With PBEsol ΔSCF on r²SCAN+rVV10 geometries, we obtain for a surface Hf atom (bonded to 7 O; 1.8 Å below the adsorbate-free surface's top heavy atom) beside reacted CF3COOH (split into C2F3O2 (on Hf) and H (on O)) on hydroxylated monoclinic HfO2(-111) surface (2.3 terminal OH/nm², 2.3 bridging OH/nm²) (0.76 nm⁻² coverage) (remark: its lab check passed, but had no case like this; other products may be lower; less sure for a transition metal in a compound) a Hf 4f7/2 chemical shift referenced to the substrate's own Hf 4f7/2 line of 0.16 eV. With PBEsol ΔSCF on r²SCAN+rVV10 geometries, we obtain for a Hf atom (in Cl3H2HfO3Sn; bonded to 2 O and 3 Cl) of the adsorbed product of the step Sn-O-H* + HfCl4 → Sn-O-HfCl3* + HCl (earlier: SnCl4 binds at O-H and loses Cl as HCl, then H2O replaces the grafted group's Cl with OH, releasing HCl (three times)) on α-cristobalite SiO2(101) with 4.9 single silanols per nm² (coverage 0.61 per nm²) (remark: not checked against measurements; the product may have lower forms; less sure for a transition metal in a compound) a hafnium 4f7/2 core-electron binding energy shift (ΔCEBE) from Hf bonded to 4 Cl in gaseous HfCl4 of -1.19 eV.